First-principles data

Ta₃VSe₁₀ (No. 8) by r²SCAN+rVV10 (remark: doubtful: it includes the strain energy of another functional's geometry) → energy of formation -0.39 eV/atom
PbZnTe₂ (No. 156) by DFT-LDA (remark: doubtful: it includes the strain energy of another functional's geometry) → energy of formation -0.20 eV/atom